Compound & Case & Theory & Remark & Result \\
\hline
amorphous HfO₂ film on a monolayer of MoS₂ & S atom (bonded to 3 Mo at 2.35 to 2.36 Å; 3.1 Å from the defect's centre; 1.6 Å into the monolayer MoS2 from the other interface) at an S vacancy (charge +1; spin moment 1 μB; 1.5 Å into the monolayer MoS2 from the interface) in a stack & HSE06 ΔSCF on HSE06+D3(BJ) geometries & atoms' shifts narrowly missed their lab check; one small model of the interface; the mean of any spin-split line; includes a move of the unpaired electrons, which photoemission may not show & S 2p CLS referenced to the mean line inside the monolayer MoS₂ without the defect 0.16 eV \\
zincblende zinc sulfide & Na replacing Zn, charge -1, atom: S with 3 Zn at 2.28 Å and 1 Na at 2.55 Å, 2.6 Å from the defect & HSE06 ΔSCF on r2SCAN geometries & such values missed their lab check, which had only other elements & S 2p binding energy shift with respect to the pristine bulk -1.01 eV \\
GaAs (gallium arsenide) & Zn–S defect pair (Zn_Ga–S_As), charge 0, atom: S with 3 Ga at 2.44 Å and 1 Zn at 2.50 Å, part of the defect & HSE06 ΔSCF on r2SCAN geometries & such values missed their lab check, which had only other elements; one k-point can split like atoms by about 0.3 eV & S 2p XPS chemical shift vs. S on the As site (q = +1) -0.39 eV \\